{"compound": "reaction Al(acac)(CH3)* → Al(CH3)* + acac* on Al-terminated RuAl(100)", "system": "acac: acetylacetonate", "method": "optB88-vdW//rev-vdW-DF2", "remark": "this method puts whole depositions too far uphill", "energy change of the surface reaction, each species adsorbed on its own [eV]": 2.04}